First-principles data

orthorhombic BeHg₂SSe₂ (Cmc2₁) by PET-MAD-S 1.6 (machine-learned potential) -> volume 23.4 Å³/atom
rhombohedral GeAs₂Te₄ (R3̄m), R-3m order with 20% unlike pairs by r2SCAN+rVV10 -> density of states within about 0.4 eV of the Fermi level 0.174 states/eV per atom, energy relative to the R-3m order with 40% unlike pairs -7.763 meV/atom
Ba2PbTe3 (P-3m1) by r²SCAN -> hole mass (harmonic mean over directions) 0.578 m_e, shear modulus (Hill average) 18.98 GPa, Young's modulus (Hill average) 48.03 GPa, elastic constant C11 57.57 GPa, elastic constant C12 17.27 GPa
monoclinic Ge₄Sn₂S₃Se₃ (Cm) by MACE-MPA-0 (machine-learned potential) (remark: doubtful: it relaxed to a cell whose proportions differ from the given one's by over 8%) -> shear modulus (Hill average) 12.19 GPa, Young's modulus (Hill average) 31.22 GPa, Poisson's ratio (Hill average) 0.281, longitudinal speed of sound in a polycrystal 2.852 km/s, transverse speed of sound in a polycrystal 1.575 km/s, elastic Debye temperature 180.5 K